Simulation summary

HSE06 hybrid DFT run on CuSbN2F6 (Pnma) finished: computed E_gap = 3.8 eV
r²SCAN0 run on AgBiF4 (P4/mmm) finished: computed E_gap = 5.0 eV
HSE06 hybrid DFT run on CeSc3In4(BO3)8 (R-3) finished: computed E_gap = 3.4 eV
HSE06 hybrid DFT run on BaThAlP3 (Pnma) finished: computed E_gap = 0.8 eV
HSE06 hybrid DFT run on MgGeV2O8 (C2/m) finished: computed E_gap = 3.5 eV
HSEsol run on Cs7CuPt4Br8Cl16 (Cmm2) finished: computed E_gap = 1.6 eV
r²SCAN+rVV10 run on Co4GaGeAs2 (Pm) finished: computed E_gap = 0.0 eV
PBE0 run on GdY7Si8O28 (P1) finished: computed E_gap = 7.8 eV
HSE06 hybrid DFT run on Sr2PbSnTe4 (R-3m) finished: computed E_gap = 1.9 eV
r2SCAN meta-GGA run on Mg21O20 (Pmmm) finished: computed E_gap = 0.0 eV
r2SCAN meta-GGA run on RhIr2 (P-3m1) finished: computed E_gap = 0.0 eV
HSE06 hybrid DFT run on InHF2 (Pnma) finished: computed E_gap = 3.2 eV
HSE06 hybrid DFT run on Bi2Mg3O6 (C2/m) finished: computed E_gap = 3.7 eV
HSE06 hybrid DFT run on Ba2Ca3B2C3N4 (Fmmm) finished: computed E_gap = 1.2 eV
HSE06 hybrid DFT run on bixbyite In2O3 (Ia-3) finished: computed E_gap = 2.6 eV; vs measured: band gap = 2.6 eV
HSE06 hybrid DFT run on V2SiO4 (Fd-3m) finished: computed E_gap = 3.1 eV
HSE06 hybrid DFT run on Ge5SiAs4 (C2/m) finished: computed E_gap = 1.8 eV
HSE06 hybrid DFT run on LaNdO3 (P3m1) (remark: 4f levels left out) finished: computed E_gap = 5.3 eV
HSE06 hybrid DFT run on Cd3(CO3)2 (R-3c) finished: computed E_gap = 4.0 eV
HSE06 hybrid DFT run on Na3AgSn2S6 (C2/m) finished: computed E_gap = 1.8 eV
HSE06 hybrid DFT run on KSi (I41/acd) finished: computed E_gap = 1.8 eV
r²SCAN+rVV10 run on MnHf3Se7 (Pnma) finished: computed E_gap = 0.7 eV
HSE06+D3 run on HgCd7Te8 (F-43m) finished: computed E_gap = 1.4 eV
r2SCAN meta-GGA run on NaCuO2 (C2/m) finished: computed E_gap = 0.9 eV
an optimally tuned hybrid with spin-orbit coupling run on LiCdAlP2 (I212121) finished: computed E_gap = 2.3 eV
HSE06 hybrid DFT run on inverse spinel CuGa2O4 (Imma) finished: computed E_gap = 3.2 eV; vs measured: CuGa2O4 (amorphous): optical gap = 3.59 eV (film, as-deposited by RF sputtering, not crystallized, Tauc plot)
PBE0 run on RbSbO3 (R-3) finished: computed E_gap = 5.3 eV
HSE06 hybrid DFT run on Au2SiS3 (P-1) finished: computed E_gap = 3.2 eV
HSE06 hybrid DFT run on Y2(CN2)3 (C2/m) finished: computed E_gap = 3.6 eV
GGA-PBEsol run on Sc2ON (I41/amd) finished: computed E_gap = 0.0 eV
HSE06 hybrid DFT run on Li8Ge2TeSe7 (P21/m) finished: computed E_gap = 2.3 eV
r2SCAN meta-GGA run on NaLa6Hf10Se6S20 (C2/m) finished: computed E_gap = 0.0 eV